DFT results

adsorbate-free AlN(10-10), reaction PH3(g) → PH2* + H* (dissociative adsorption; PH2 goes to the Al atom and H to the N atom) at two bonded surface atoms (bare Al and bare N), 1.23 nm² supercell / r2SCAN+rVV10 / change in zero-point energy from the adsorbed initial state to the transition state -0.12 eV / zero-point energy correction to the transition-state energy relative to the separated reactants -0.02 eV / change in zero-point energy upon adsorption, before any reaction 0.09 eV / ZPVE correction to the reaction energy from separated reactants to the product 0.15 eV
TiI₄* + H* → TiI₃* + HI* at the Al-terminated (110) facet of Al₃Ti with 17.1 H per nm² already preadsorbed, surface cell area 1.4 nm² / rev-vdW-DF2 (remark: this method missed its lab check on clean surfaces' barriers; the surface itself rearranges; the layer rearranges into a higher form than its reference, and a lower one may exist; close to its periodic image, so may depend on the cell's size; the search may have missed a lower arrangement of the layer; the clean surface's value is doubtful) / change in apparent activation energy relative to the clean surface, both measured from the gas phase 0.76 eV
monoclinic HfO₂ in P2₁/c, No. 14, Ti substituting for Hf complexed with the H interstitial, N↑ − N↓ equivalent to 0 μB at q = -1 and 1 μB at q = -2, higher-lying local minimum at q = -2 / DFT (r2SCAN) (remark: one charge is never the lowest (negative U); the pair isn't bound at some charges; from an extrapolated curve; such values missed their lab check) / Franck–Condon relaxation energy in charge state -2 after a vertical transition from charge state -1 0.97 eV / Huang-Rhys parameter for charge state -2, from the relaxed geometry of charge state -1 21
ScAl₃ in Pm-3m, No. 221, Hf diffusion via vacancies, from substitutional Hf on the Al sublattice plus an Al vacancy, the most stable pair having Hf on an Sc site / optB86b-vdW on r2SCAN geometries (remark: the same calculation in r2SCAN missed its lab check; an upper bound) / Ea for diffusion at constant cv 0.97 eV
α-cristobalite SiO2(101) with 4.9 single silanols per nm², reaction O-H* + SbCl3 → O-SbCl2* + HCl (first ligand exchange), 1.63 nm² cell / rev-vdW-DF2//r2SCAN+rVV10 (remark: r2SCAN+rVV10 missed its lab check on barriers) / Ea, largest rise from a local minimum to a saddle point 0.56 eV / ETS − E(separated reactants) -0.03 eV / barrier for the back reaction out of an intermediate 0.08 eV / overall energy barrier including desorption (largest rise from any state to a later one) 0.87 eV
single Ta adatom on 1L-MoSe₂ / r2SCAN+rVV10 / distance to the closest Se atom at the transition state for the easiest surface hop 2.48 Å / Δz from the clean surface's topmost atom, at the saddle point of the hop with the lowest activation energy 1.75 Å / Bader charge at the saddle point for the most favorable hop 0.73 e / unsigned Hirshfeld spin moment of the adatom in the transition state for the easiest hop 3.22 μB
CHCCH(ads) on Rh(100) / rev-vdW-DF2 / total net Bader charge summed over the adsorbate atoms -0.39 e / adsorbate-induced work function change, one adsorbate per 1.16 nm² -0.39 eV / highest unscaled harmonic adsorbate frequency ω_max 3117 cm⁻¹
h-BN in P6₃/mmc, No. 194, C substituting for B complexed with C substituting for N, C_2v-symmetric defect with net charge -1, using the measured cell parameters / RPBE / length of the defect's C-C bond 1.400 Å